Simulation summary

- *CH2NCH → *CH2N + *CH on the Si-terminated (112) facet of tetragonal-phase MoSi2: harmonic transition-state theory on r2SCAN+rVV10//rev-vdW-DF2 (remark: the same calculation in rev-vdW-DF2 missed its lab check on barriers; the surface itself rearranges) log₁₀ of the forward rate constant kf (s⁻¹) at 200 °C -1.8, log₁₀ of the forward rate constant kf (s⁻¹) at 300 °C 0.8, log₁₀ of the forward rate constant kf (s⁻¹) at 400 °C 2.7, log10 kb (s⁻¹ per site, unit coverages) at 300 °C -5.2